Computed values

At the rev-vdW-DF2 level, Ta2Te (P4/nmm) shows an enthalpy of formation of -0.19 eV atom⁻¹.